First-principles data

Compound & Symmetry & System & Method & Result \\
\hline
Sn$_2$PtS$_6$ & C2/m & - & rev-vdW-DF2 & directionally averaged hole effective mass (harmonic mean) 0.534 m_0 \\
TiVSn$_2$S$_8$ & C2/m & Sn$_{\mathrm{i}}$ (q = 0), cell size N$_{atoms}$ = 24 & HSE06 & DOS near E$_F$ (about ±0.4 eV) 0.076 states/eV per atom; spin polarisation of the electronic states near the Fermi level -12.96 %; total magnetization of the cell 3.999 μ_B; largest on-site spin moment 1.764 μ_B \\